We ran r2SCAN+U on Co3MnO4 (#31) and found that its volume per atom is 12 Å³/atom.